{"formula": "trigonal Ca₂MnTe₃", "sg": "P-3m1, #164", "xc": "r2SCAN", "calculated density [g/cm^3]": 4.79, "energy relative to competing phases [meV per atom]": 57, "atomization energy per atom [eV per atom]": 3.79}
{"formula": "rhombohedral Mn₂Co₄GeSi", "sg": "R-3m, #166", "xc": "r2SCAN", "calculated density [g/cm^3]": 8.29, "energy relative to competing phases [meV per atom]": 1, "atomization energy per atom [eV per atom]": 4.62, "electronic DOS g(E_F) [per eV per atom]": 0.28}
{"formula": "monoclinic Mn₂ZnAs₂", "sg": "Cm, #8", "xc": "HSE06", "computed E_g (direct) [eV]": 1.11}
{"formula": "cubic Na₃TaTe₄", "sg": "P-43m, #215", "xc": "r2SCAN+rVV10", "magnetic moment per atom [μ_B/atom]": 0.00}
{"formula": "orthorhombic Cs₃LiCl₄", "sg": "Amm2, #38", "xc": "G0W0 with the Bethe-Salpeter equation (from r2SCAN)", "computed E_g^opt (G0W0+BSE) [eV]": 6.98, "lowest zero-momentum exciton energy E_X (G0W0/BSE) [eV]": 6.98, "computed exciton binding energy included in the optical gap [eV]": 1.00}
{"formula": "rhombohedral AgInS₂", "sg": "R-3m, #166", "xc": "r2SCAN+rVV10", "ΔH_f [eV per atom]": -0.55}
{"formula": "Rb2HgNiCl6", "sg": "I4/mmm", "xc": "HSE06", "computed E_g (direct) [eV]": 2.07, "calculated density [g/cm^3]": 3.98}
{"formula": "monoclinic RaSrLaI₇", "sg": "C2/m, #12", "xc": "r2SCAN+rVV10", "ΔH_f [eV per atom]": -1.82}
{"formula": "cubic NiBe", "sg": "Pm-3m, #221", "xc": "derived from the RPA on formation and cohesion (on PBEsol's orbitals)", "RPA heat of formation per unit mass [kJ/g]": 1.242}
{"formula": "hexagonal YbIr₄B", "sg": "P6/mmm, #191", "xc": "r2SCAN", "magnetic moment per atom [μ_B/atom]": 0.00}
{"formula": "cubic CsKAu₂", "sg": "Fm-3m, #225", "xc": "HSE06", "computed band gap [eV]": 0.50}
{"formula": "monoclinic Y₂Mg₇S₁₀", "sg": "C2/m, #12", "xc": "PBE", "ΔH_f [eV per atom]": -1.61}